Computed values

Task: estimate the rev-vdW-DF2 result for Si-for-Ti substitution at one site 2.2 Å below the TiN(100) surface (remark: run without spin, though it may be magnetic).
Answer: perpendicular height of silicon measured from the outermost atoms of the clean surface -2.17 angstrom, Si displacement from the ideal lattice site 0.03 angstrom, distance between Si and the closest N atom 1.89 angstrom, net charge on silicon (Bader partitioning) 2.84 e and maximum atomic displacement d_max in the host 0.28 angstrom